Calculated properties

TiZr4N5 (I4/m, #87), (310) facet | r2SCAN | E_vac − EF: 2.21 eV
β-brass (ZnCu), (210) facet | r²SCAN+rVV10 | E_vac − EF: 4.54 eV